Within rev-vdW-DF2, the reaction Ta(N(CH3)2)2(NH)* → Ta(N(CH3)2)2* + NH* on N-terminated ε-TaN(10-11) (remark: the saddle has no imaginary mode on a rigid slab; the barrier may be too low, as DFT didn't follow the whole path) is found to have a stretched Ta-N bond length in the TS geometry (bond breaking) of 3.27 angstrom, a transition-state net Bader charge of the adsorbate of -0.46 e and a ZPE correction to Ea,fwd of -0.02 eV.